| Formula | Space group | Functional | E_f [eV/atom] |
|---|---|---|---|
| Ag2CaS4 | I41/a | r2SCAN | -0.6 |